compound	space group	method	atomic volume [Å^3/atom]
PtCu	Pm-3m	OFR2	13.2